Simulation summary

compound  space group  case  functional  theoretical band gap [eV]
LiAs3O8  C2/m  +3% equibiaxial strain in (001), other strain components zero  DD-r²SCANH  3.88
InAlB2P4  P3m1  -4.5% biaxial strain parallel to (0001)  DFT (r2SCAN)  0.00